First-principles data

Formula & Symmetry & Case & Theory & Remark & Result \\
\hline
reaction Al(CH3CH(CH2)CH3)2(CH3)* → Al(CH3CH(CH2)CH3)(CH3)* + CH3CH(CH2)CH3* on Al-terminated γ-TiAl(110) & - & - & rev-vdW-DF2 & this method missed its lab check & activation barrier from the adsorbed reactant 0.13 eV; energy of the transition state relative to the gas-phase reactant -1.08 eV \\
m-hafnia & - & interstitial potassium diffusion, path: the lowest for long-range travel along one line, charge +1 & DFT (r2SCAN) & a rival form or path lies close; not checked against measurements & lowest principal value of the saddle's elastic dipole less the ground state's orientation average (positive if it expands the crystal) -1.3 eV; middle principal value of the saddle's elastic dipole less the ground state's orientation average (positive if it expands the crystal) 15.2 eV; highest principal value of the saddle's elastic dipole less the ground state's orientation average (positive if it expands the crystal) 17.7 eV \\
a single Ru adatom on Co(0001) with In in a quarter of its top layer & - & - & transition-state theory on RPBE & not checked against measurements; the adatom is metastable, as it's lower once it enters or rearranges the surface; the added element's arrangement is assumed & rate per path of hopping in the easiest direction (25 °C) 6.5e-05 s⁻¹; rate per path of hopping in the easiest direction (100 °C) 0.14 s⁻¹; rate per path of hopping in the easiest direction (250 °C) 890 s⁻¹; rate per path of hopping in the easiest direction (400 °C) 110000 s⁻¹ \\
m-ZrO2 (110) slab in vacuum (P21/c, 7 cation layers) & - & no adsorbates & one-shot HSE06 on r2SCAN+rVV10 orbitals and geometries & not checked against measurements & surface energy (mean of both faces) 1.6 J/m2; energy relative to the bulk monoclinic (P21/c) phase 536.4 meV per cation \\
(110) surface of silicon with every outermost atom terminated by a single hydrogen atom & - & etch step (*Si)(*SiH)SiF2 + H2O(g) → (*SiH)SiF2(OH) + *SiH (H2O breaking the Si-Si back bond; once the site has reacted with 1 HF), simulation box with 1.25 nm² in-plane area & transition-state theory on HSE06-D3(BJ)//r2SCAN+rVV10 with a CCSD(T) cluster correction & r2SCAN+rVV10 missed its lab check on barriers; a higher saddle may lie on the way & log10 of the rate of crossing the barrier in s⁻¹ (from the gas at 1 Torr, per free site, 25 °C) -12.5; log10 of the rate of crossing the barrier in s⁻¹ (from the gas at 1 Torr, per free site, 250 °C) -6.3; log10 of the rate of crossing the barrier in s⁻¹ (from the gas at 1 Torr, per free site, 600 °C) -2.9; log10 of the rate constant of crossing the barrier in s⁻¹ (from the adsorbed state, 25 °C) -6.0; log10 of the rate constant of crossing the barrier in s⁻¹ (from the adsorbed state, 250 °C) 1.1 \\
surface reaction CH3CH2CH3_ads → CH3CH2CH2_ads + H_ads on single-crystal Ni(111) & - & - & r2SCAN+rVV10//rev-vdW-DF2 & the same calculation in rev-vdW-DF2 missed its lab check & activation barrier from the adsorbed reactant 0.83 eV; energy of the transition state relative to the gas-phase reactant 0.39 eV \\
RhAl (rhodium aluminide) & Pm-3m & freestanding (110) thin film (t = 4 nm), 19 monolayers, 300 K, transport along [1-10] & RPBE on rescaled r2SCAN geometries & not checked against measurements & ballistic conductance per width (Fermi level shifted by -0.2 eV) 17.9 G₀/nm; ballistic conductance per width (Fermi level shifted by -0.1 eV) 18.2 G₀/nm; ballistic conductance per width (Fermi level shifted by +0.1 eV) 21.1 G₀/nm; ballistic conductance per width (Fermi level shifted by +0.2 eV) 25.5 G₀/nm \\
F_O defect in a-In-Ga-O (In/Ga = 1/5) & - & - & DFT (r2SCAN) & a learned potential made the glass; not checked against measurements & standard deviation over sites of the reaction energy of filling the O vacancy (from ½F2, charge 0 when empty and +1 when filled, Fermi level at the conduction band minimum) 0.39 eV; standard deviation over sites of the reaction energy of filling the O vacancy (from ½F2, charge +2 when empty and +1 when filled, Fermi level at the conduction band minimum) 0.60 eV \\
bixbyite indium(III) oxide & Ia-3 & aluminum-on-indium substitution, charge +1, spin 1/2, on the In site with 6 O at a mean 2.19 Å, about C2 symmetry, nucleus: In with 6 O at 2.17 to 2.25 Å, 4.84 Å from the atom with the most spin, mean of 2 alike & hybrid DFT (HSE06) & the isotropic part lacks core polarization & principal ¹¹⁵In hyperfine value (smallest in size) -7.06 MHz; principal ¹¹⁵In hyperfine value (middle in size) -7.81 MHz; principal ¹¹⁵In hyperfine value (largest in size) -7.90 MHz \\
amorphous SiO2 surface at a coverage of 4.1 OH per nm² & - & Al atom (bonded to 3 C, and to O of the surface) of intact adsorbed AlEt3, adsorbed at an areal density of 0.69/nm² & PBEsol ΔSCF on r2SCAN+rVV10 geometries & its lab check passed, but had no case like this; one small patch, and a learned potential made the glass; the surface is metastable, as it has a lower form; its calibration, in a metal, may not carry over; at best metastable, as a reacted form is lower & core-level Al 2p3/2 binding energy (from the vacuum level of the adsorbate-free surface, calibrated to one measured line) 77.59 eV \\
polar orthorhombic (Pca21) ZrO2 with Ca on 3.12% of the cation sites and Nb on 6.25% of the cation sites & - & stress-free, one quasi-random Zr29Nb2CaO64 cell, single domain, axis 1 the long one and 3 along the polarization as counted from fluorite & hybrid DFT (HSE06) & not checked against measurements & piezoelectric constant e33 -1.43 C/m²; piezoelectric constant e31 -2.34 C/m²; piezoelectric constant e32 -1.90 C/m²; piezoelectric constant e15 -0.35 C/m²; piezoelectric constant e24 0.71 C/m² \\
a free-standing (100) film of 4 cation layers cut from monoclinic (P21/c) Hf0.5Zr0.5O2 & - & Hf and Zr in alternate planes, bare & r2SCAN+rVV10 & this method missed its lab check & change from the bulk in the spacing between cation layers 1 and 2 (counted from the surface, mean of both faces) -2.3 %; change from the bulk in the spacing between cation layers 2 and 3 (counted from the surface, mean of both faces) 0.4 % \\
WSi2 (tungsten disilicide) & I4/mmm & freestanding [110]-oriented nanowire, 0.58 nm in diameter,, 9 atoms per unit cell, composition W3Si6, T = 300 K, transport along the wire axis & PBEsol on rescaled r2SCAN geometries & not checked against measurements; partly reconstructed from the ideal cut & ballistic conductance 3.89 G₀; ballistic conductance per cross-sectional area 1.14 ×10¹⁵ S/m²; ratio to the bulk's ballistic conductance per area 8.26; ratio to the bulk's conductivity (at the same constant relaxation time) 6.35; share of the ballistic conductance in the majority spin channel 51 % \\
conversion of Ga(OH)2(OGaF(OH)(H2O))(H2O) into GaF(OH)(OOH)(H2O) and Ga(OH)3(H2O) by reaction with H2O2 in water & - & un-ionized molecules at 1 M in pure water, without explicit solvation & ωB97M-V/C-PCM//B3LYP-D4 & checked against only a few measurements & Gibbs energy of reaction at 25 °C 56.7 kJ/mol \\
polar orthorhombic (Pca21) Hf0.5Zr0.5O2 with Ce on 6.25% of the cation sites & - & (111) film at +2% biaxial strain, one quasi-random Hf15Zr15Ce2O64 cell & DFT-PBEsol & not checked against measurements & lattice constant a 5.304 Å; lattice constant b 5.107 Å; lattice constant c 5.118 Å \\
nitrided SiO2 film on the polar 4H-SiC surfaces & - & C atom (bonded to 1 H at 1.11 Å and 3 Si at 1.90 to 1.97 Å; bonded to the added H; 3.8 Å into the 4H-SiC from the interface at the Si face (0001) of 4H-SiC) at interstitial H (charge +1; 4.5 Å into the 4H-SiC from the interface at the Si face (0001) of 4H-SiC) in a stack & PBEsol ΔSCF on HSE06 geometries & atoms' shifts narrowly missed their lab check; one small model of the interface & core-level C 1s binding-energy shift (relative to the mean line inside the 4H-SiC without the defect) 1.45 eV; initial-state part of the C 1s shift (relative to the mean line inside the 4H-SiC without the defect) 1.49 eV; final-state (screening) part of the C 1s shift (relative to the mean line inside the 4H-SiC without the defect) -0.04 eV \\
OH on an a-Al2O3 slab with a surface density of 7.2 F per nm² & - & undissociated, 0.90 molecules/nm² & r2SCAN+rVV10 & one small patch, and a learned potential made the glass; the surface is metastable, as it has a lower form & net Bader charge on the adsorbate -0.86 e; vacuum level shift on adsorption -0.42 eV; magnitude of the adsorbate's Hirshfeld spin moment 0.01 μB \\
LiPt & P-6m2 & after r2SCAN structural relaxation & PBEsol + Boltzmann transport with a constant mean free path & the same calculation in r2SCAN missed its lab check; the mean Hall coefficient's sign depends on the scattering that is assumed; so anisotropic that a polycrystal's value can lie far from the mean & ordinary weak-field Hall coefficient at 295 K (negative if electron-like) (field along a) -1.59 ×10⁻¹⁰ m³/C; ordinary weak-field Hall coefficient at 295 K (negative if electron-like) (field along c) 1.18 ×10⁻¹⁰ m³/C; ordinary weak-field Hall coefficient at 295 K (negative if electron-like) (averaged over directions) -0.668 ×10⁻¹⁰ m³/C \\
tetragonal (P42/nmc) ZrO2 with Al on 12.5% of the cation sites and Mo on 6.25% of the cation sites & - & stress-free, one quasi-random Zr26Al4Mo2O64 cell & r2SCAN+rVV10 & this method missed its lab check; the tetragonal cell is distorted, and is tetragonal only on average & mean static permittivity (at fixed strain) 30.1; lowest principal static permittivity (at fixed strain) 19.4; middle principal static permittivity (at fixed strain) 31.2; highest principal static permittivity (at fixed strain) 39.8 \\
amorphous indium gallium zinc oxide with an atomic ratio of In:Ga:Zn = 1:3:6 & - & Ga atom (neighbours O at 1.83, 1.91, 1.93, 1.99 and 2.08 Å; nearest metal Zn at 2.74 Å), quenched, defect-free, sample ID 4 & r2SCAN ΔSCF & not checked against measurements; a learned potential made the glass & core-level Ga 2p binding-energy shift (relative to its element's mean in the defect-free film) 0.00 eV \\
thermal atomic layer deposition of TiSi2 from TiI4 and then Si2H6 on the silicon-terminated C54-TiSi2(111) surface & - & doses: 10 Pa for 2 s then 100 Pa for 10 s, with 5 s purges & a mean-field microkinetic model on RPBE//rev-vdW-DF2 (worse than guessing on published processes) & this model missed its lab check; some by-products' volatility is assumed; saturation is unsure, as dense layers rebuild the surface; no growth of TiSi2; that may be false, as this functional puts deposition too far uphill & net Si growth per cycle (100 °C) 0.00 atoms/nm²; net Ti growth per cycle (100 °C) 0.00 atoms/nm²; net Si growth per cycle (200 °C) 0.00 atoms/nm²; net Ti growth per cycle (200 °C) 0.00 atoms/nm²; net Si growth per cycle (300 °C) 0.00 atoms/nm²; net Ti growth per cycle (300 °C) 0.00 atoms/nm² \\
gas-phase dissociative electron attachment e⁻ + InCl(NEtMe) → In(NEtMe) + Cl⁻ & - & - & B2GP-PLYP-D3(BJ)//ωB97X-D3(BJ) & not checked against measurements & thermochemical threshold energy at 0 K -1.15 eV \\
amorphous InGaZnO4 quenched at 270 K/ps & - & Ga atom (neighbours O at 1.83, 1.86, 1.87 and 1.88 Å; nearest metal Zn at 2.89 Å), quenched, defect-free, sample ID 4 & r2SCAN ΔSCF & not checked against measurements; a learned potential made the glass & core-level Ga 2p binding-energy shift (relative to its element's mean in the defect-free film) 0.16 eV \\
NH adsorbed on Rh(111) precovered with 6.0 NH per nm² & - & 1.01 nm² cell & optB88-vdW//rev-vdW-DF2 & the same calculation in rev-vdW-DF2 missed its lab check on clean surfaces & formation energy (against NH3(g) and H2(g)) 0.44 eV; change in adsorption energy from the clean surface (positive if weaker) 0.68 eV \\
gas-phase ion-pair formation e⁻ + SnCp(OH) → SnCp⁺ + OH⁻ + e⁻ & - & - & ωB97M-V//ωB97X-D3(BJ) & not checked against measurements & thermochemical threshold energy at 0 K 7.42 eV \\
amorphous indium gallium zinc oxide with an atomic ratio of In:Ga:Zn = 5:1:6 & - & O atom (neighbours Zn at 2.01 Å (which has 4 O), Zn at 2.04 Å (4 O), In at 2.09 Å (5 O), In at 2.12 Å (6 O)), no defects, quench #4, broadening = 1 eV, energy calibrated to expt. ZnO peak & LAK with a full core hole on r2SCAN geometries & not checked against measurements; a learned potential made the glass & peak cross-section of the O K-edge absorption (1st of 3 peaks) 0.94 Mb; peak cross-section of the O K-edge absorption (2nd of 3 peaks) 0.68 Mb; peak cross-section of the O K-edge absorption (3rd of 3 peaks) 0.44 Mb \\
gas-phase ion-pair dissociation e⁻ + YCl3(CO) → YCl2(CO)⁺ + Cl⁻ + e⁻ & - & - & ωB97M-V//ωB97X-D3(BJ) & not checked against measurements & thermochemical threshold energy at 0 K 8.03 eV \\
rock-salt hafnium nitride & Fm-3m & after r2SCAN structural relaxation & LAK & - & mean Fermi velocity 11.8 ×10⁵ m/s \\
amorphous In-Ga-Zn oxide (In:Ga:Zn = 1:4:1) & - & O atom (bonded to 3 Ga and 1 Zn; 3.48 Å from the defect) at an O vacancy holding one H (charge -1; as H on metal; the missing O was bonded to 1 In and 2 Ga; nearest metals Ga at 1.5 Å, In at 1.6 Å, Ga at 2.3 Å, Ga at 3.3 Å and Zn at 3.6 Å) & LAK on r2SCAN geometries & such values missed their lab check; a learned potential made the glass; metals trap two of the electrons, and in HSE06 such forms are almost never as stable as charge +1 & quadrupole coupling C_Q of ¹⁷O 3.50 MHz \\
the aqueous conversion of [TaO(C2H4NO2)2(OH)(H2O)] (distorted pentagonal bipyramidal, singlet, ligand bound by 2 amine N and 2 carboxyl O) to [TaO(C2H4NO2)(C2H5NO2)(OH)2] (octahedral, singlet, ligand bound by 1 amine N and 2 carboxyl O, protonated at amine N) & - & balanced by liquid water; ligand, in any protonation state: glycinate & r2SCAN-D4/SMD//B3LYP-D4 with no outer waters & not checked against measurements & standard Gibbs energy change at 25 °C 3.9 kJ/mol \\
Pca2₁ ZrO2 with 6.25% Co on cation sites, compensated by vacancies on 3.12% of O sites & - & zero stress, single Zr30Co2O62 SQS, homogeneous polarization switching via the tetragonal phase & r2SCAN+rVV10 & this method missed its lab check; probably an upper bound; real films switch at far lower fields & intrinsic coercive field from the path's steepest slope (forward) 7.0 MV/cm; intrinsic coercive field from the path's steepest slope (backward) 3.8 MV/cm \\
neutral loss of C2H4 on electron ionization of gaseous Pt(C2H4)(CO)3 (products: Pt(CO)3⁺ + C2H4 + 2 e⁻) & - & - & B2GP-PLYP-D3(BJ)//ωB97X-D3(BJ) & not checked against measurements & thermochemical threshold energy at 0 K 9.11 eV \\